HSE06 gives substitutional Sc on the Si site (Sc_Si) in alpha-quartz silica in P3_221 (charge 0, spin 1/2, about C1 symmetry, nucleus: Si with 4 O at 1.59 to 1.63 Å, 4.18 Å from the atom with the most spin) (remark: HSE06, which gave the structure, may spread the hole too far; the isotropic part lacks core polarization) a ²⁹Si principal hyperfine coupling constant (smallest in magnitude) of 3.01 MHz, a ²⁹Si A-tensor principal component of second-largest magnitude of 4.09 MHz and a silicon-29 hyperfine interaction along the principal axis of strongest coupling of 4.22 MHz.
HSE06 predicts that the Ge-N pair (Ge_Si–N_i) in silicon-I (charge 0, spin 1/2, about Cs symmetry, nucleus: Si with 4 Si at 2.37 to 2.46 Å, 3.31 Å from the atom with the most spin) (remark: the isotropic part lacks core polarization) has a ²⁹Si principal hyperfine coupling constant (smallest in magnitude) of -80.8 MHz, a ²⁹Si A-tensor principal component of second-largest magnitude of -88.9 MHz and a silicon-29 hyperfine interaction along the principal axis of strongest coupling of -95.1 MHz.
HSE06 gives substitutional As on the N site (As_N) in β-silicon nitride (charge +1, spin 1/2, on the N site with 3 Si at a mean 1.73 Å, about C3h symmetry, nucleus: Si with 4 N at 1.73 to 1.77 Å, 3.38 Å from the atom with the most spin, mean of 6 alike) (remark: this charge is never the stable one; the isotropic part lacks core polarization) a ²⁹Si principal hyperfine coupling constant (smallest in magnitude) of 1.63 MHz, a ²⁹Si A-tensor principal component of second-largest magnitude of 2.92 MHz and a silicon-29 hyperfine interaction along the principal axis of strongest coupling of 3.15 MHz.
HSE06 gives the N-O pair (N_C–O_C) in 4H-silicon carbide (4H polytype, charge 0, spin 1/2, on the hexagonal site of C and the quasi-cubic site of C, about Cs symmetry, nucleus: Si with 3 C at 1.86 to 2.00 Å and 1 Si at 2.47 Å, 2.47 Å from the atom with the most spin) (remark: this charge is never the stable one; the isotropic part lacks core polarization) a ²⁹Si principal hyperfine coupling constant (smallest in magnitude) of -22.2 MHz, a ²⁹Si A-tensor principal component of second-largest magnitude of -22.3 MHz and a silicon-29 hyperfine interaction along the principal axis of strongest coupling of -28.6 MHz.